Formula & Symmetry & System & Functional & Remark & Result \\
\hline
ZrSe & P4/nmm & - & DFT (r2SCAN) & - & electronic DOS in a window of about ±0.4 eV centered on the Fermi energy 0.559 states/eV per atom \\
Ca2MgZnN & P4/mmm & - & DFT-PBEsol & - & electronic DOS in a window of about ±0.4 eV centered on the Fermi energy 0.581 states/eV per atom; Hill shear modulus 38.22 GPa; VRH Young's modulus 93.64 GPa; highest zone-center phonon frequency of the computed cell 527.9 cm⁻¹; Hill-averaged Poisson ratio 0.225; polycrystalline P-wave velocity 5.936 km s⁻¹ \\
Hf3GaC & Cmcm & Mn_Hf center (14-fold site), 16.7% Mn-doped & DFT (LDA) & - & electronic DOS in a window of about ±0.4 eV centered on the Fermi energy 0.623 states/eV per atom; spin polarization near EF -13.23 %; total spin moment ms of the cell 1.881 μB; maximum spin magnetic moment on a single atom 2.090 μB \\
CaZrMn4Si4 & P4/mmm & - & hybrid DFT (HSE06) & - & electronic DOS in a window of about ±0.4 eV centered on the Fermi energy 0.379 states/eV per atom; spin polarization near EF -12.54 %; maximum spin magnetic moment on a single atom 3.549 μB \\
YbNi2Si2 & I4/mmm & Co_Ni center, 1 of 10 replaced & DFT (r2SCAN) & doubtful: the average over energy may be far from the value at the Fermi level itself, and can even change the other way & electronic DOS in a window of about ±0.4 eV centered on the Fermi energy 2.372 states/eV per atom \\
VMo3Ge5Si3 & Pm & neutral vanadium-on-Mo antisite defect (site 1 of 3), periodic cell with 24 atoms & OFR2 & - & electronic DOS in a window of about ±0.4 eV centered on the Fermi energy 0.364 states/eV per atom \\
InBiO2 & R-3m & Pb_In center, 1 of 7 replaced & DFT (r2SCAN) & - & electronic DOS in a window of about ±0.4 eV centered on the Fermi energy 0.120 states/eV per atom \\
Ti3MoC3 & Cmcm & - & DFT (LDA) & - & electronic DOS in a window of about ±0.4 eV centered on the Fermi energy 0.366 states/eV per atom \\
Mg19Sn2In3 & P1 & distant dopant pair & DFT (LDA) & - & electronic DOS in a window of about ±0.4 eV centered on the Fermi energy 0.414 states/eV per atom \\
TaW8Mo3 & C2/m & - & DFT (r2SCAN) & - & electronic DOS in a window of about ±0.4 eV centered on the Fermi energy 0.442 states/eV per atom \\
C54 titanium disilicide & - & Pd_Si center, 1 of 24 replaced & HSE03 & - & electronic DOS in a window of about ±0.4 eV centered on the Fermi energy 0.367 states/eV per atom \\
Ti6Cr2C3N5 & P1 & P_N center (site 4 of 5), 1 of 10 replaced & DFT (r2SCAN) & - & electronic DOS in a window of about ±0.4 eV centered on the Fermi energy 0.272 states/eV per atom; spin polarization near EF -21.79 %; total spin moment ms of the cell 8.184 μB; maximum spin magnetic moment on a single atom 2.304 μB \\
Al5N4P & I-4m2 & N_i^{0} center, periodic cell with 50 atoms & hybrid DFT (HSE06) & - & electronic DOS in a window of about ±0.4 eV centered on the Fermi energy 0.054 states/eV per atom \\
La3IrPt2 & C2/m & Ni_Pt center (site 1 of 2), 1 of 12 replaced & DFT (r2SCAN) & - & electronic DOS in a window of about ±0.4 eV centered on the Fermi energy 0.592 states/eV per atom \\
FeCo2Ga4 & I4/mmm & - & DFT (LDA) & - & electronic DOS in a window of about ±0.4 eV centered on the Fermi energy 0.580 states/eV per atom; spin polarization near EF -3.93 %; maximum spin magnetic moment on a single atom 0.423 μB \\
PtPd4Ni4 & I4/mmm & neutral O interstitial, 27-atom cell & r2SCAN-L & - & electronic DOS in a window of about ±0.4 eV centered on the Fermi energy 1.196 states/eV per atom; spin polarization near EF -58.57 %; total spin moment ms of the cell 14.87 μB; maximum spin magnetic moment on a single atom 0.883 μB \\
TaRh & Pmma & Ti_Ta center (site 1 of 2), 1 of 12 replaced & DFT (r2SCAN) & - & electronic DOS in a window of about ±0.4 eV centered on the Fermi energy 0.813 states/eV per atom \\
Co8LiZn3Ge4 & I4/mmm & - & hybrid DFT (HSE06) & - & electronic DOS in a window of about ±0.4 eV centered on the Fermi energy 0.234 states/eV per atom \\
Fe3Pd4Ni & C2/m & Co substituting for Pd, 1 in 16 & HSE03 & doubtful: the cells may be in different spin or electronic states, so their differences needn't come from the stated change & electronic DOS in a window of about ±0.4 eV centered on the Fermi energy 0.334 states/eV per atom; spin polarization near EF -41.46 %; total spin moment ms of the cell 50.12 μB; maximum spin magnetic moment on a single atom 3.644 μB \\
ordered Sn0.1Ge0.9 & I-4m2 & Al_Sn center, 1 of 5 replaced & DFT-PBEsol & - & electronic DOS in a window of about ±0.4 eV centered on the Fermi energy 0.108 states/eV per atom \\
Hf2ZrTaS8 & P2/m & neutral S vacancy (site 4 of 4), 24-atom cell & rVV10 & - & electronic DOS in a window of about ±0.4 eV centered on the Fermi energy 0.309 states/eV per atom \\
Sr3PtIn3Sn2 & P31m & - & r2SCAN-L & - & electronic DOS in a window of about ±0.4 eV centered on the Fermi energy 0.408 states/eV per atom \\
Hf4Zr3C2N5 & Cm & S substituting for C (next to 3 Hf and 3 Zr), 1 in 6 & DFT (r2SCAN) & - & electronic DOS in a window of about ±0.4 eV centered on the Fermi energy 0.284 states/eV per atom \\
dihafnium sulfide & P6_3/mmc & - & DFT (LDA) & - & electronic DOS in a window of about ±0.4 eV centered on the Fermi energy 0.481 states/eV per atom \\
NbMoCr4 & F-43m & Re_Mo center, 1 of 4 replaced & DFT (r2SCAN) & - & electronic DOS in a window of about ±0.4 eV centered on the Fermi energy 1.213 states/eV per atom \\
Zr6FeAs2 & P31m & Ga_As center, 1 of 6 replaced & DFT-PBEsol & - & electronic DOS in a window of about ±0.4 eV centered on the Fermi energy 0.947 states/eV per atom \\
tantalum hemicarbide & Pnma & - & vdW-DF3-opt1 & - & electronic DOS in a window of about ±0.4 eV centered on the Fermi energy 0.266 states/eV per atom \\
PtZnAg7 & Imm2 & - & DFT (r2SCAN) & - & electronic DOS in a window of about ±0.4 eV centered on the Fermi energy 0.244 states/eV per atom; ΔE_mix vs. I4/mmm PtZn8 and I4/mmm PtAg8 -6.142 meV per atom \\
Ir4Rh6Ni3Pt & P1 & - & DFT (LDA) & - & electronic DOS in a window of about ±0.4 eV centered on the Fermi energy 1.402 states/eV per atom \\
LaCo4B & P6/mmm & Ni substituting for Co (6-fold site), 4.17% Ni & DFT-PBEsol & - & electronic DOS in a window of about ±0.4 eV centered on the Fermi energy 1.154 states/eV per atom; spin polarization near EF -50.79 %; total spin moment ms of the cell 18.1 μB; maximum spin magnetic moment on a single atom 1.644 μB \\
MgZnGa6 & P4/mmm & neutral Mg vacancy, 32-atom cell & hybrid DFT (HSE06) & - & electronic DOS in a window of about ±0.4 eV centered on the Fermi energy 0.332 states/eV per atom \\
FeCo2Ga & Fm-3m & Sb substituting for Co, 1 in 16 & DFT-PBEsol & - & electronic DOS in a window of about ±0.4 eV centered on the Fermi energy 0.664 states/eV per atom; spin polarization near EF -40.83 %; total spin moment ms of the cell 40.59 μB; maximum spin magnetic moment on a single atom 2.812 μB \\